First-principles data

* amorphous In-Ga oxide (In:Ga = 1:2), H that isn't a hydroxyl's at an O vacancy holding one H (charge 0; with one electron trapped on metals): HSE06 on r2SCAN geometries (remark: not checked against measurements; a learned potential made the glass; such forms are almost never the stable ones; some sites may ionize in a larger cell; some sites have a separate and much higher structure than the next lower charge's) mean ¹H A$_{iso}$ over 22 sites 45 MHz, ¹H hyperfine Fermi contact term (minimum over 22 sites) 3.0 MHz, maximum isotropic ¹H hyperfine coupling constant over 22 sites 162 MHz, standard deviation (1σ) of the ¹H isotropic hyperfine coupling constant over 22 sites 50 MHz, ¹H A$_{iso}$, averaged over the 7 sites where it is bonded to 2 Ga 16 MHz, ¹H A$_{iso}$, averaged over the 3 sites where it is bonded to 2 In 75 MHz